MgF₂ (Imma), relaxed from C2/m
functional: revPBE+D3(BJ)
ΔE (vs. Pa3̄ phase): 183.3 meV/atom